Computed values

When Si–O bond cleavage in SiF3-OSi(OH)3 (SiO2 cluster model) by HF with HCl in aqueous solution (3 more waters included explicitly, 1 mol dm⁻³ etchant with its components already associated, proceeds associatively) is calculated with PBE0-D3(BJ)/SMD//B3LYP-D4 (remark: this method missed its lab check), the ΔG‡ at 25 °C (maximum rise in G from the reactants or any prior minimum) is 37.7 kJ/mol and the log10(k_Eyring/s⁻¹) per bond at 25 °C with 1 mol/L pre-associated etchant is 6.2.